Calculated properties

When a neutral Sb-site vacancy in pyrite-type PtSb2 (24-atom supercell) is calculated with DFT (PBE), the density of states N(E) averaged over approximately EF ± 0.4 eV is 0.308 states/eV per atom.
We ran DFT (PBEsol) on K2MgZnF6 (Fm-3m) and found that its calculated E_gap is 5.54 eV.
We ran PET-MAD-S 1.6+D3(BJ) (machine-learned potential) on BiSbS2I2 (Pmc21) (remark: without LO-TO splitting) and found that its highest Γ-point phonon frequency is 311 cm-1.
We ran HSE06@PBE on the (010) face of Al5InP3As3 (Cm) (d_slab = 12.0 Å) and found that its ionisation energy is 5.80 eV.
We ran LAK on In2AlSb3 (I-4m2) (remark: doubtful: it includes the strain energy of another functional's geometry) and found that its heat of formation is -0.27 eV atom⁻¹.
We ran PBE+D3 on a sheet of SnCuO2 (P4mm) (4-layer slab) and found that its density of states N(E) averaged over approximately EF ± 0.2 eV is 0.282 states/eV per atom.
We ran hybrid DFT (HSE06) on the (010) face of NbVO5 (Cm) (d_slab = 7.4 Å) and found that its calculated direct gap Eg,dir is 3.416 eV.
When the (10-10) face of 3R-AgCrO2 (d_slab = 5.2 Å) is calculated with optB88-vdW (remark: not the ground state), the net spin moment is 0.74 μ_B/atom.